First-principles data

| formula | symmetry | case | theory | remark | result |
|---|---|---|---|---|---|
| InN4TiZr4 | Cm, no. 8 | - | PBEsol | - | electronic density of states near the Fermi level (within about 0.2 eV) 0.445 states/eV per atom |
| FeMn3Pd3Pt | Pmm2, no. 25 | - | SevenNet-0 (machine-learned potential) | not the ground state | shear modulus (VRH average) 47.25 GPa; VRH-averaged elastic modulus E 129.4 GPa; VRH Poisson's ratio 0.370; longitudinal acoustic velocity (polycrystalline average) 4.556 km s⁻¹; S-wave velocity of the polycrystalline material 2.072 km s⁻¹; Debye temperature derived from elastic moduli 289.5 K |
| RuZn2Zr3 | P4/mmm, no. 123 | - | optB88-vdW | - | calculated energy band gap 0.00 eV |
| HfSSe2TeZr | Pm, no. 6 | -1.5% equibiaxial strain in (100) | r²SCAN+D3(BJ) | - | electronic density of states near the Fermi level (within about 0.2 eV) 0.068 states/eV per atom; total energy per atom referenced to zero strain 5.229 meV/atom; half-trace of the in-plane stress tensor (compression negative) -2.030 GPa |